First-principles data

crystal & space group & case & method & calculated bandgap [eV] \\
\hline
C9H9NO2 & P-1 & -1.2% biaxial strain in the (001) plane & HSE06+D3 & 4.07 \\
C4Ti5 & I4/m & fixed Ti5N4 cell & r2SCAN & 0.00 \\
Au2CuSn4 & C2/m & under 1 GPa & WC & 0.00 \\
Ni2PdTa & P4/mmm & - & MS1 & 0.00 \\